At the DFT-LDA level, TiMoN2 (P3m1) (remark: doubtful: it includes the strain energy of another functional's geometry) shows a total-energy difference E − E(ordered P63/mmc) of -2.180 meV/atom.

At the GGA-PBE level, Ba<sub>2</sub>ZrTiO<sub>6</sub> (#123) (at p = 10 GPa) shows a volumetric strain of -5.577 %.

According to r²SCAN, Ag<sub>5</sub>F<sub>3</sub>Cl<sub>2</sub> (#166) (at p = 3 GPa) has a cell volume per atom of 15.7 Å³ per atom.

At the GGA-PBE level, Mg<sub>3</sub>N<sub>2</sub>O<sub>8</sub> (#14) shows a ⟨d⟩ from the N site to its 4 NNs of 1.388 Å.

At the PW91 level, a sheet of ZrTiSe2Te2 (remark: doubtful) shows a work function of 5.02 eV.

According to r²SCAN, MnRu<sub>3</sub> (#123) (lattice parameters set to MnNi<sub>3</sub> values) has a density of states within about 0.4 eV of the Fermi energy of 0.807 states/eV per atom and a maximum local spin moment of 2.241 μB.

According to PET-OMat-S (machine-learned potential), K<sub>2</sub>MgZnH<sub>6</sub> (#225) has a frequency of the lowest Γ-point optical mode (negative values denote imaginary frequencies) of 140.7 cm⁻¹.

At the GGA-PBEsol level, CdHgTe<sub>2</sub> (#160) ([0001] axis strained uniaxially by +1.5%) shows a strain energy per atom of 1.196 meV/atom and a σ<sub>uniaxial</sub> (tensile > 0) of 0.799 GPa.

At the GGA-PBEsol level, RuCo<sub>3</sub>Si<sub>8</sub> (#65) shows a unit cell dimension a of 7.577 Å, a b of 10.95 Å, a unit-cell parameter c of 3.783 Å, a crystallographic density D<sub>x</sub> of 5.320 g cm⁻³ and a ⟨d<sub>NN</sub>⟩ of 2.306 Å.

According to PET-OMat-S (machine-learned potential), PdNi<sub>3</sub>GeSi<sub>3</sub> (#6) has a frequency of the lowest Γ-point optical mode (negative values denote imaginary frequencies) of 118.5 cm⁻¹.

According to GGA-PBEsol, Na<sub>3</sub>Li<sub>3</sub>CdBr<sub>8</sub> (#12) (under biaxial strain of -0.75% in the (100) plane) has a first-shell Li bond distance (max.) of 2.849 Å and an out-of-plane strain normal to (100) of 0.538 %.

According to GGA-PBE, TiSi (titanium monosilicide) (#65) (+1.6% biaxial strain parallel to (010), zero out-of-plane strain) (remark: without LO-TO splitting) has a top zone-centre optical mode of 327 cm⁻¹.

At the GGA-PBEsol level, a two-dimensional (2D) nanosheet of Sb<sub>4</sub>Se<sub>5</sub>S (in-plane uniaxial ε = +0.8%, ⊥ shortest lattice translation) shows an electron effective mass of 0.25 mₑ.

According to DFT-LDA, HfTiO<sub>4</sub> (hafnium titanate) (#119) (under biaxial strain of +0.5% in the (110) plane) has a strain energy per atom of 0.316 meV/atom and an average in-plane stress (σ<sub>xx</sub> + σ<sub>yy</sub>)/2 (tensile > 0) of 1.006 GPa.

At the MACE-MPA-0 (machine-learned potential) level, Pb<sub>3</sub>Ti<sub>2</sub>SnO<sub>9</sub> (#123) (remark: without LO-TO splitting) shows a top zone-centre optical mode of 743 cm⁻¹.

At the PW91 level, TaNbC (#156) ([0001] axis strained uniaxially by -3%) shows a calculated band-gap energy of 0.00 eV.